The (010) surface of Tl2Cu2ZrS4 (C2/m) (3.7 Å film) was studied in DFT-HSE06, where its computed smallest direct gap equals 1.814 eV.
Within mTASK, the point defect Pb$_{Mo}$ in Cr$_{3}$FeMo$_{2}$ (R-3m) (1 in 8) (remark: doubtful) is found to have a density of states within about 0.4 eV of the Fermi level of 0.851 states/eV per atom, a spin polarisation near the Fermi level of 3.60 %, a net spin moment of the cell of 12.39 μB and a largest spin moment on one atom of 2.720 μB.
Within r²SCAN+rVV10, Co8Pt3 (C2/m) is found to have a density of states within about 0.4 eV of the Fermi level of 0.840 states/eV per atom, a spin polarisation near the Fermi level of -70.42 % and a largest spin moment on one atom of 2.066 μB.
Within DFT-PBEsol, the point defect Pt$_{Ga}^{0}$ in GaNiPt$_{2}$ (P4/mmm) (32-atom cell, from the pure elements) is found to have a defect formation energy of 1.97 eV.
Within DFT-r2SCAN, CoCr$_{8}$ (I4/mmm) is found to have a net moment of 0.36 μB/atom.
The (110) facet of CuPt$_{5}$W$_{4}$ (P4/mmm) (7.7 Å film) was studied in MACE-MPA-0 (machine-learned potential), where its surface energy equals 2.33 J/m2.
Within r²SCAN+D3(BJ), Mo$_{3}$NbS$_{3}$Se$_{5}$ (Cm) is found to have a lattice constant a of 25.95 Å, a lattice constant b of 3.297 Å and a lattice constant c of 5.704 Å.
The (001) surface of CsAuSe3 (C2/c) (3.5 Å film) was studied in DFT-PBEsol, where its electron affinity equals 3.15 eV.